DFT results

cubic zirconium carbide [Fm-3m, #225], vacancy-mediated migration of nickel, on the C sublattice, in a pair with one C vacancy
functional: r²SCAN
magnetic moment of Ni (in the lowest state): 0 μB
relaxation volume (in the lowest state): 9.6 Å³
shortest Ni-Zr distance (in the lowest state): 2.44 Å